Simulation summary

[HSE06] hexagonal lanthanum oxide, Sr_La–Hf_La complex, ground-state structure at each charge state q (remark: unreliable, as a carrier is only weakly bound; depends on the cell's size; not checked against measurements): lowest principal value of the elastic dipole (positive if it expands the crystal) (charge -2, Fermi level at the valence band top) = 5.0 eV, middle principal value of the elastic dipole (positive if it expands the crystal) (charge -2, Fermi level at the valence band top) = 5.7 eV, highest principal value of the elastic dipole (positive if it expands the crystal) (charge -2, Fermi level at the valence band top) = 6.9 eV
[r2SCAN] zinc-blende GaP in F-43m, Zn on Ga's site next to a vacancy of P, in its lowest form at each charge (remark: not checked against measurements): lowest principal value of the elastic dipole (positive if it expands the crystal) (charge 0) = -9.9 eV, middle principal value of the elastic dipole (positive if it expands the crystal) (charge 0) = -2.6 eV, highest principal value of the elastic dipole (positive if it expands the crystal) (charge 0) = -1.9 eV
[PBEsol] cubic cuprous oxide (Cu2O) in #224, point defect Ar_i, in the lowest-energy configuration along its migration path (remark: depends on the cell's size; not checked against measurements): lowest principal value of the elastic dipole (positive if it expands the crystal) (charge 0) = 14.0 eV, middle principal value of the elastic dipole (positive if it expands the crystal) (charge 0) = 15.4 eV, highest principal value of the elastic dipole (positive if it expands the crystal) (charge 0) = 16.7 eV
[HSE06] CuAu-I ordered As2GaIn in #115, point defect In_As, ordered alloy, ground-state structure in each charge state (remark: not checked against measurements): lowest principal value of the elastic dipole (positive if it expands the crystal) (charge 0) = -7.2 eV, middle principal value of the elastic dipole (positive if it expands the crystal) (charge 0) = 9.2 eV, highest principal value of the elastic dipole (positive if it expands the crystal) (charge 0) = 11.5 eV